Calculated properties

optB88-vdW//rev-vdW-DF2 predicts that the reaction HfH(NH2)CpCl2* → HfHCpCl2* + NH2* on Hf/N-terminated HfN(100) (remark: this method puts whole depositions too far uphill) has a reaction energy E_rxn, non-interacting separate adsorbates of 0.21 eV.
optB88-vdW//rev-vdW-DF2 gives SiClI* → SiI* + Cl* on Si-terminated HfSi(210) (b < c < a) (remark: not checked against measurements) a reaction energy E_rxn, non-interacting separate adsorbates of -0.30 eV.
RPBE//rev-vdW-DF2 predicts that N2H4(ads) → 2 NH2(ads) on Ir(211) with 12.8 preadsorbed F atoms per nm² (surface cell area 1.09 nm²) (remark: not checked against measurements; the layer rearranges into a higher form than its reference, and a lower one may exist) has a reaction energy E_rxn, non-interacting separate adsorbates of 0.34 eV.
r2SCAN+rVV10//rev-vdW-DF2 predicts that the reaction CHCHC* → CHC* + CH* on Si/Ti-terminated Ti5Si3(0001) (remark: not checked against measurements; run without spin, with rev-vdW-DF2's change with spin added; the program warned about an electronic state) has a reaction energy E_rxn, non-interacting separate adsorbates of -0.98 eV.
rev-vdW-DF2//r2SCAN+rVV10 gives the etch step *RuCl2 + *Cl → RuCl3(g) (the Ru is an adatom, and takes Cl from the terrace) on Cl-covered RuAl(110) (1.0 Cl/nm² on the terrace) (1.00 nm² surface cell) (remark: not checked against measurements; its electronic state is in doubt; r2SCAN+rVV10's magnetism here may be an artefact) a surface reaction energy before product desorption of 0.63 eV and a ΔEr to the lowest-energy adsorbed product found of 0.48 eV.
r2SCAN+rVV10//rev-vdW-DF2 predicts that C2 dissociation (C2* → 2 C*) on the Al termination of Ni2Al3(10-11) (remark: not checked against measurements) has a reaction energy E_rxn, non-interacting separate adsorbates of -1.71 eV.
optB88-vdW//rev-vdW-DF2 gives the reaction Al(N(CH3)2)2* → Al(N(CH3)2)* + N(CH3)2* on Al/Co-terminated CoAl(110) precovered with 14.3 Al per nm² (surface cell area 0.91 nm²) (remark: this method puts whole depositions too far uphill) a reaction energy E_rxn, non-interacting separate adsorbates of 0.28 eV.
HSE06-D3(BJ)//r2SCAN+rVV10 predicts that the reaction O-H* + O-Ta(NtBu)(NMe2)2* → (O)2Ta(NtBu)(NMe2)* + HNMe2 (later ligand exchange; following O-H* + Ta(NtBu)(NMe2)3 → O-Ta(NtBu)(NMe2)2* + HNMe2; the grafted Ta is bonded to one O of the surface) on amorphous SiO2 with 4.1 OH per nm² (1.45 nm² cell) (remark: not checked against measurements; one patch of a glass that a learned potential made) has a best-site reaction energy to the separated products of 0.29 eV.
rev-vdW-DF2//r2SCAN+rVV10 predicts that the reaction AsHC(CH3)3* → AsH2* + CH2C(CH3)2(g) (β-hydride elimination; the group's β H atom goes to the As atom that bore the alkyl) at the two atoms of one dimer (Si-AsHC(CH3)3 and Si-H) on otherwise H-covered Si(001)-2×1 (2.36 nm² cell) (remark: not checked against measurements) has an energy of reaction to the separated products of 1.05 eV, a ΔE_rxn (adsorbed products, before desorption) of 0.85 eV and an E_des (product) of 0.20 eV.
r2SCAN+rVV10//rev-vdW-DF2 predicts that the AlH2Br* → AlHBr* + H* step on Al-terminated D0₂₃-ZrAl3(110) (remark: this method puts whole depositions too far uphill) has a reaction energy E_rxn, non-interacting separate adsorbates of 0.23 eV.
RPBE//rev-vdW-DF2 predicts that the reaction Ni(CO)2* → Ni(CO)* + CO* on Al-terminated NiAl(100) (remark: this method puts whole depositions too far uphill) has a reaction energy E_rxn, non-interacting separate adsorbates of 0.09 eV.
r2SCAN+rVV10//rev-vdW-DF2 predicts that *CH3N(C)CHCH(O)N(CH3)CH3 → *CH3N(C)CHCH(O)N(CH2)CH3 + *H over Co(0001) (remark: not checked against measurements) has a reaction energy E_rxn, non-interacting separate adsorbates of 0.07 eV.
rev-vdW-DF2 predicts that bond scission in SiI3OCH(CH3)2* giving CH3CH(CH3)O* and SiI3* on C49-TiSi2(021) terminated by Si atoms (lattice constants a < c < b) (remark: not checked against measurements; the surface itself rearranges; an adsorbate has partly split) has a reaction energy E_rxn, non-interacting separate adsorbates of -1.49 eV.
optB88-vdW//rev-vdW-DF2 gives the reaction Ta(HI)NI3* → TaNI3* + HI* on N-terminated ε-TaN(10-11) (remark: this method puts whole depositions too far uphill) a reaction energy E_rxn, non-interacting separate adsorbates of -1.04 eV.
rev-vdW-DF2 on r2SCAN+rVV10 geometries predicts that the reaction Si-O + H2 → Si-H + H-O of one molecule with one Si-O bond in amorphous phase of Si4O5N2 (mean of representative bonds, n = 3) (remark: the same calculation in r2SCAN+rVV10 missed its lab check on reaction energies; a learned potential made the glass; at some sites the attacked bond doesn't fully break) has a reaction energy ΔE referenced to the isolated molecule and the bare glass, negative if favorable of 1.93 eV.
RPBE//r2SCAN+rVV10 predicts that the etch step *NH2 + *NH → *N + NH3(g) (NH3 forming from NH2 and a neighbouring NH; once the site has reacted with 3 HBr) on unmodified β-Mo2N(001) surface (1.44 nm² surface cell) (remark: not checked against measurements; its electronic state is in doubt; other bonds change too; r2SCAN+rVV10's magnetism here may be an artefact; the initial surface may have a lower form; the surface is metastable, as it has a lower form) has a net reaction energy after product desorption of 0.67 eV and a surface reaction energy before product desorption of 0.20 eV.
optB88-vdW//rev-vdW-DF2 predicts that the surface step CHCHC(ads) → CHC(ads) + CH(ads) on RuSi(110) (CsCl type, Ru/Si termination) with 14.4 preadsorbed Si per nm² (surface cell area 0.97 nm²) (remark: not checked against measurements; the surface itself rearranges; an adsorbed state may be short-lived; the products may have a lower form, or attract) has a reaction energy E_rxn, non-interacting separate adsorbates of -0.11 eV.
PBE0-D3(BJ) on r2SCAN+rVV10 geometries predicts that the reaction P=O + HCl → P(Cl)-OH of one molecule with one P=O bond in BPSG with an atomic ratio B:P:Si = 3:2:14 (modeled as Si28B6P4O75) (d(P=O) = 1.45 Å, bond selected for a low-lying TS and product, attacked P 4-fold coordinated by O, double-bonded O 1-fold coordinated by P) (remark: the same calculation in r2SCAN+rVV10 missed its lab check on reaction energies; the glass is a bond-switching model) has a reaction energy ΔE referenced to the isolated molecule and the bare glass, negative if favorable of 0.29 eV.
optB88-vdW//rev-vdW-DF2 gives Si3H8* dissociation into SiH3SiHSiH3* and H* on the Si-terminated (112) surface of tetragonal WSi2 with 12.9 preadsorbed O atoms per nm² (surface cell area 1.24 nm²) (remark: not checked against measurements; the surface itself rearranges; it may split as it lands; may include a further rebuilding of the surface) a reaction energy E_rxn, non-interacting separate adsorbates of -0.20 eV.
r2SCAN+rVV10//rev-vdW-DF2 gives CO2 dissociation to CO + O on Mo(321) with 9.0 preadsorbed CO per nm² (surface cell area 1.11 nm²) (remark: not checked against measurements; the layer rearranges into a higher form than its reference, and a lower one may exist; the surface itself rearranges; the layer rearranges into a lower form than its reference; the layer has a lower arrangement that the search missed; the search may have missed a lower arrangement of the layer) a reaction energy E_rxn, non-interacting separate adsorbates of -0.73 eV.
r2SCAN+rVV10//rev-vdW-DF2 gives SiH2I2* → SiHI2* + H* on the Si-terminated CoSi2(111) surface with 1.8 PF3/nm² preadsorbed (surface cell area 1.12 nm²) (remark: not checked against measurements) a reaction energy E_rxn, non-interacting separate adsorbates of -1.32 eV.
optB88-vdW//rev-vdW-DF2 predicts that the reaction SiHOC(CH3)(CHC(CH3)(O))* → acac* + SiH* on Pt(111) (acac: acetylacetonate) (remark: not checked against measurements) has a reaction energy E_rxn, non-interacting separate adsorbates of 0.78 eV.
optB88-vdW//rev-vdW-DF2 gives the reaction Rh(acac)(cod)* + O* → Rh(cod)* + CH3C(O)2CHC(CH3)O* on Rh(211) (acac: acetylacetonate, cod: 1,5-cyclooctadiene) (remark: this method puts whole depositions too far uphill) a reaction energy E_rxn, non-interacting separate adsorbates of 0.10 eV.
r2SCAN+rVV10 gives the etch step (*Ge)2(*GeI)GeI + I(g) → (*Ge)2GeI2 + *GeI• (I• breaking the Ge-Ge dimer bond) on Ge(100)-(2×1), with one I on each dimer atom (1.28 nm² cell) (remark: not checked against measurements; a ligand bridges two atoms, which the equation doesn't show; other bonds change too; the product isn't quite the equation's; without the halogen atom's spin-orbit coupling) a ΔE_rxn (separated reactants → product) of -0.21 eV.
rev-vdW-DF2 predicts that the reaction RuO(cymene)* → RuO* + cymene* on Ru(10-11) (cymene: p-cymene) (remark: this method puts whole depositions too far uphill; an adsorbate's ring lies on the surface, and has nearly left its metal) has a reaction energy E_rxn, non-interacting separate adsorbates of -0.37 eV.
optB88-vdW//rev-vdW-DF2 predicts that the reaction SiH3Cl* → SiH2Cl* + H* on Si-terminated tetragonal MoSi2(112) precovered with 6.5 Br per nm² (1.24 nm² cell) (remark: not checked against measurements; the surface itself rearranges; the layer rearranges into a higher form than its reference, and a lower one may exist; the layer has a lower arrangement that the search missed) has a reaction energy E_rxn, non-interacting separate adsorbates of 0.18 eV.
r2SCAN+rVV10//rev-vdW-DF2 predicts that the surface reaction CH3N(C)CH2CH(CH3)O(ads) + O(ads) → CH3N(C)CH2C(CH3)O(ads) + OH(ads) on Ni(111) (remark: not checked against measurements) has a reaction energy E_rxn, non-interacting separate adsorbates of 0.49 eV.
RPBE//rev-vdW-DF2 gives the dissociation of adsorbed CoCl2 into adsorbed CoCl and Cl on CH3-precovered Co/Si-terminated CoSi(100) (6.8 CH3/nm²) (surface cell area 1.17 nm²) (remark: this method puts whole depositions too far uphill; the layer rearranges into a higher form than its reference, and a lower one may exist) a reaction energy E_rxn, non-interacting separate adsorbates of -0.33 eV.
r2SCAN on r2SCAN+rVV10 geometries predicts that the reaction Si-OH + H2S → Si-SH + H2O of one molecule with one Si-OH bond in amorphous SiO2 network averaging 1/6 OH group per Si atom (model stoichiometry Si36O75H6) (single site chosen for a low-energy product: bond length 1.62 Å, Si under attack bound to 4 O, departing O bound to 1 H and 1 Si with a bond angle of 118°) (remark: the same calculation in r2SCAN+rVV10 missed its lab check on reaction energies; the glass is a bond-switching model) has an energy of reaction (referenced to the free gas and pristine glass, with the byproduct desorbed to the gas phase, negative when favorable) of 0.65 eV.
optB88-vdW//rev-vdW-DF2 predicts that the reaction SiH3CH3* → CH3* + SiH3* on Ni/Si-terminated NiSi(010) (axes b < a < c) (remark: not checked against measurements; a pose with a barely broken bond is lower) has a reaction energy E_rxn, non-interacting separate adsorbates of -0.50 eV.
r2SCAN on r2SCAN+rVV10 geometries predicts that the reaction Sn-O + CH3OH → Sn-OCH3 + H-O of one molecule with one Sn-O bond in amorphous phase of SnO2 (one scissile bond of 2.09 Å chosen for a low-energy product, 6 O around the attacked Sn, 3 Sn around the leaving O at 106° and 124° to the scissile bond) (remark: the same calculation in r2SCAN+rVV10 missed its lab check on reaction energies; a learned potential made the glass; other bonds change too; the search is unsure in glasses with a metal) has a reaction energy ΔE referenced to the isolated molecule and the bare glass, negative if favorable of 0.76 eV.
RPBE//rev-vdW-DF2 predicts that SiH2Cl2* → SiHCl2* + H* on the Si-terminated Mo3Si(110) surface with 3.7 PF3/nm² preadsorbed (surface cell area 1.35 nm²) (remark: not checked against measurements; the layer rearranges into a higher form than its reference, and a lower one may exist; an adsorbed state may be short-lived) has a reaction energy E_rxn, non-interacting separate adsorbates of -0.19 eV.